Calculated properties

bare, unpassivated (100) TiN, C atom (in CO; bonded to O, and to Ti of the surface) of the adsorbed product of the step CCTBA → CO* + C11H10Co2O5* (CCTBA dissociates at its Co-C bond), coverage 0.86 per nm²
functional: PBEsol ΔSCF on r2SCAN+rVV10 geometries
remark: not checked against measurements; the product may have lower forms
core-level C 1s binding-energy shift (relative to C bonded to O and Co in gaseous CCTBA, a mean over 6 such atoms, after adding the adsorbate-free surface's work function): -4.37 eV

bare (110)-oriented surface of rutile-structured TiO$_2$, C atom (in C2H6N; bonded to 3 H and N; one of 2 alike) of reacted Hf(NMe2)4 (split into C6H18HfN3 (on O and Ti) and C2H6N (on Ti)), coverage 0.87 per nm²
functional: PBEsol ΔSCF on r2SCAN+rVV10 geometries
remark: not checked against measurements; other products may be lower
core-level C 1s binding-energy shift relative to C bonded to 3 H and N in gaseous Hf(NMe2)4, a mean over 8 such atoms: 0.23 eV

amorphous HfO$_2$ with 6.7 F atoms/nm², C atom (bonded to 2 C and O) of intact adsorbed hexafluoroacetylacetone (enol), coverage 0.84 per nm²
functional: HSE06 ΔSCF on r2SCAN+rVV10 geometries
remark: not checked against measurements; one small patch, and a learned potential made the glass; the surface is metastable, as it has a lower form; a bond of the surface opens
C 1s core-level shift vs. gas-phase hexafluoroacetylacetone (reference C bonded to O and 2 C, 1.23, 1.43 and 1.54 Å from its non-H neighbours): -1.80 eV

bare β-Si3N4(0001), C atom (bonded to 2 H, N and C; C-N 1.49 Å, C-C 1.52 Å) of intact adsorbed SiH2(NEt2)2, coverage 0.67 per nm²
functional: PBEsol ΔSCF on r2SCAN+rVV10 geometries
remark: not checked against measurements; the surface is metastable, as it has a lower form; partly dissociated, with a bond stretched by over 18%; at best metastable, as a reacted form is lower
ΔBE C 1s vs. C bonded to 2 H, N and C in SiH2(NEt2)2(g): -0.36 eV

4H-SiC (P63mc), Tc on Si's site, 4H polytype, charge -1, on the Si site with 4 C at 1.89 to 1.90 Å, atom: C with 3 Si at 1.86 Å and 1 Tc at 2.02 Å, 2.0 Å from the defect
functional: r2SCAN ΔSCF
remark: such values missed their lab check
C 1s XPS chemical shift vs. the equivalent site in the defect-free crystal: -0.81 eV
C 1s XPS chemical shift vs. the mean of all carbon sites in the defect-free crystal: -0.79 eV
initial-state component of the carbon 1s XPS chemical shift, referenced to the same crystallographic site in the defect-free host: -0.57 eV
screening contribution to the C 1s binding-energy shift with respect to the corresponding site in the pristine crystal: -0.24 eV

fluorinated wurtzite ZnO(0001), with 5.6 bridging F per nm², C atom (in C2H3O2; bonded to 2 O and C) of reacted acetic acid (split into C2H3O2 (on Zn) and H (on F)), coverage 0.92 per nm²
functional: PBEsol ΔSCF on r2SCAN+rVV10 geometries
remark: not checked against measurements; the slab has an unscreened polarization field; other products may be lower; less sure, as electrons probably drifted into a level that the hole pulls down
BE(C 1s) − BE(C 1s, C bonded to 2 O and C in AcOH gas): -1.43 eV

SiO2 on 4H-SiC(1-100), C atom (bonded to 1 H at 1.10 Å and 3 Si at 1.86 to 1.87 Å; bonded to the added H; 1.1 Å into the 4H-SiC from the interface) at interstitial H (charge 0; spin moment 1 μB; 0.1 Å into the 4H-SiC from the interface) in a stack
functional: PBEsol ΔSCF on HSE06 geometries
remark: atoms' shifts narrowly missed their lab check; one small model of the interface; the mean of any spin-split line
ΔBE(C 1s) vs. the interior average of defect-free 4H-SiC: 0.07 eV

amorphous SiO2 with 2.1 OSiMe3 and 2.1 OH per nm², C atom (in C7H6O; bonded to H, O and C, and to C of the surface) of reacted benzaldehyde (turned into C8H9O (with CH3 from the slab, on Si)), coverage 0.69 per nm²
functional: r2SCAN ΔSCF on r2SCAN+rVV10 geometries
remark: not checked against measurements; one small patch, and a learned potential made the glass; the surface is metastable, as it has a lower form; other products may be lower
core-level C 1s binding-energy shift (relative to C bonded to H, O and C in gaseous benzaldehyde): -1.58 eV
initial-state part of the C 1s shift (relative to C bonded to H, O and C in gaseous benzaldehyde): -0.69 eV
final-state (screening) part of the C 1s shift (relative to C bonded to H, O and C in gaseous benzaldehyde): -0.89 eV

Mo(110)-(2×1)-O (θ = 1/2, 3-fold hollow sites), C atom (in C4H10AlO; bonded to 3 H and Al) of reacted AlMe2(OiPr) (split into C4H10AlO (on Mo and O) and CH3 (on Mo)), coverage 0.89 per nm²
functional: RPBE ΔSCF on r2SCAN+rVV10 geometries
remark: not checked against measurements; other products may be lower; the hole is probably overscreened in this small cell
ΔBE (C 1s, adsorbate-free surface WF added) vs. C bonded to 3 H and Al in the gas-phase DMAI monomer, AlMe2(OiPr): -0.23 eV

hydroxyl-covered monoclinic ZrO$_2$($\bar{1}$11) with a bridging OH density of 4.5 × 10¹⁴ cm⁻², C atom (in C12H10Co2O6; bonded to H, C and 2 Co) of reacted dicobalt hexacarbonyl tert-butylacetylene (rearranged), coverage 0.75 per nm²
functional: r2SCAN ΔSCF on r2SCAN+rVV10 geometries
remark: not checked against measurements; other products may be lower
core-level C 1s binding-energy shift (relative to C bonded to H, C and 2 Co in gaseous CCTBA): -0.62 eV
initial-state part of the C 1s shift (relative to C bonded to H, C and 2 Co in gaseous CCTBA): 0.46 eV
final-state (screening) part of the C 1s shift (relative to C bonded to H, C and 2 Co in gaseous CCTBA): -1.08 eV

Si(100)-(2×1), with one H on each dimer atom, C atom (in C4H10O2Sb; bonded to 2 H, O and C; one of 2 alike) of the adsorbed product of the step Si-H* + Sb(OEt)3 → Si-Sb(OEt)2* + EtOH, coverage 0.85 per nm²
functional: HSE06 ΔSCF on r2SCAN+rVV10 geometries
remark: not checked against measurements; the product may have lower forms; less sure, as electrons probably drifted into a level that the hole pulls down
core-level C 1s binding-energy shift (relative to C bonded to 2 H, O and C in gaseous Sb(OEt)3): -1.28 eV

pristine Al(111), C atom (in C2H4; bonded to 2 H and C, and to Al of the surface; one of 2 alike) of the adsorbed product of the step Et* → CH2=CH2* + H* (earlier: Et is adsorbed alone), coverage 0.91 per nm²
functional: r2SCAN ΔSCF on r2SCAN+rVV10 geometries
remark: not checked against measurements; the product may have lower forms
C 1s binding energy shift with respect to C bound to 3 H and another C in gaseous C$_2$H$_6$ (adsorbate-free surface's work function added): -3.60 eV
C 1s XPS shift, initial-state part (ref. C bonded to 3 H and 1 C in C$_2$H$_6$ gas, Φ of adsorbate-free surface added): -0.01 eV
C 1s binding-energy shift due to final-state screening (relative to C with bonds to 3 H and C in C$_2$H$_6$ vapour, after adding the adsorbate-free surface's work function): -3.59 eV

pristine Ru(0001), C atom (bonded to 3 H and N; one of 8 alike) of intact adsorbed Zr(NMe2)4, coverage 0.99 per nm²
functional: RPBE ΔSCF on r2SCAN+rVV10 geometries
remark: not checked against measurements
core-level C 1s binding-energy shift (relative to C bonded to 3 H and N in gaseous Zr(NMe2)4, a mean over 8 such atoms, after adding the adsorbate-free surface's work function): -0.54 eV

amorphous Al2O3 with 7.2 OH per nm², C atom (bonded to H, 2 C and Hf; one of 8 alike) of intact adsorbed Hf(MeCp)2Me(OMe), coverage 0.45 per nm²
functional: PBEsol ΔSCF on r2SCAN+rVV10 geometries
remark: not checked against measurements; one small patch, and a learned potential made the glass; the surface is metastable, as it has a lower form; a bond of the surface opens
core-level C 1s binding-energy shift (relative to C bonded to H, 2 C and Hf in gaseous Hf(MeCp)2Me(OMe), a mean over 8 such atoms): -0.44 eV

amorphous InGaZnO$_4$ with 6.9 OH groups/nm², C atom (in C6H16N2Zr; bonded to 2 H, N and C; one of 2 alike) of the adsorbed product of the step O-H* + O-Zr(NEtMe)3* → (O)2Zr(NEtMe)2* + HNEtMe (earlier: Zr(NEtMe)4 binds at O-H and loses NEtMe as HNEtMe), coverage 0.86 per nm²
functional: r2SCAN ΔSCF on r2SCAN+rVV10 geometries
remark: not checked against measurements; one small patch, and a learned potential made the glass; the surface is metastable, as it has a lower form; the product may have lower forms
C 1s core-electron binding-energy shift referenced to the C with 2 H, N and C neighbours in gas-phase TEMAZr: -0.52 eV
initial-state part of the C 1s shift (relative to C bonded to 2 H, N and C in gaseous Zr(NEtMe)4): 0.23 eV
final-state (screening) part of the C 1s shift (relative to C bonded to 2 H, N and C in gaseous Zr(NEtMe)4): -0.75 eV

pristine Cu(100), C atom (bonded to 3 H and C; one of 2 alike) of intact adsorbed Ru(EtCp)2, coverage 0.99 per nm²
functional: r2SCAN ΔSCF on r2SCAN+rVV10 geometries
remark: not checked against measurements; partly dissociated, with a bond stretched by over 18%
core-level C 1s binding-energy shift (relative to C bonded to 3 H and C in gaseous Ru(EtCp)2, after adding the adsorbate-free surface's work function): -0.48 eV
initial-state part of the C 1s shift (relative to C bonded to 3 H and C in gaseous Ru(EtCp)2, after adding the adsorbate-free surface's work function): 1.32 eV
final-state (screening) part of the C 1s shift (relative to C bonded to 3 H and C in gaseous Ru(EtCp)2, after adding the adsorbate-free surface's work function): -1.80 eV